Calculated properties

formula  space group  case  functional  remark  total spin magnetic moment of the cell [μB]  largest on-site spin moment [μB]
WMo3Se8  P-6m2  Nb substituting for Mo (site 1 of 2), 1 in 9  r2SCAN+D3(BJ)  doubtful: the moment doesn't fit the electron count, so bands are partly filled on this k-mesh  0.549  0.143